{"compound": "YPdAl2", "space_group": "Cmcm", "method": "r2SCAN", "ΔHf [eV per atom]": -0.84}
{"compound": "V₂F₅", "space_group": "C2/c", "method": "r²SCAN+U+rVV10", "ΔHf [eV per atom]": -3.08}
{"compound": "CsYMgTeSe₂", "space_group": "Cmcm", "method": "r²SCAN+rVV10", "ΔHf [eV per atom]": -1.68}
{"compound": "Cd₂SiTe₄", "space_group": "I4̄", "method": "r2SCAN", "ΔHf [eV per atom]": -0.36}
{"compound": "Li5Fe3S6", "space_group": "Cm", "method": "r2SCAN", "ΔHf [eV per atom]": -1.06}
{"compound": "Hf₅Sn₂Te₄S₈", "space_group": "C2/m", "method": "r²SCAN+rVV10", "ΔHf [eV per atom]": -1.31}
{"compound": "Eu₂Ni₃Si₅", "space_group": "Ibam", "method": "PBE", "ΔHf [eV per atom]": -0.69}
{"compound": "Li₄AgSbS₄", "space_group": "P2₁/m", "method": "r2SCAN", "ΔHf [eV per atom]": -0.97}
{"compound": "Nb₃Ir₂Si₃", "space_group": "Cmcm", "system": "spin-paired calculation", "method": "PBE", "ΔHf [eV per atom]": -0.74}
{"compound": "TlI", "space_group": "Fd3̄m", "measured": "TlI (Cmcm): formation enthalpy = -0.6416 eV/atom (298 K)", "method": "r²SCAN+rVV10", "ΔHf [eV per atom]": -0.39}
{"compound": "Ba₂CrRuO₆", "space_group": "P6₃mc", "method": "r²SCAN+U", "ΔHf [eV per atom]": -2.46}
{"compound": "ScAl₂SbTe₆", "space_group": "Pm", "method": "r²SCAN+D3", "ΔHf [eV per atom]": -0.62}
{"compound": "CoOs₂Be₃", "space_group": "P6₃/mmc", "method": "PBE", "ΔHf [eV per atom]": -0.26}
{"compound": "BaSrZnWO₆", "space_group": "I4̄", "method": "HSE06", "ΔHf [eV per atom]": -2.49}
{"compound": "KPtSi₂", "space_group": "R3̄m", "method": "r²SCAN+rVV10", "ΔHf [eV per atom]": -0.35}
{"compound": "BaSn2", "space_group": "P63/mmc", "method": "r2SCAN", "ΔHf [eV per atom]": -0.65}